DFT results

Formula	Space group	Method	Energy of mixing ΔE_mix (reference states: LiNbO3 and LiTaO3, both in space group R3c) [meV per atom]
Li2TaNbO6	R3	PET-MAD-S 1.6 (machine-learned potential)	1.949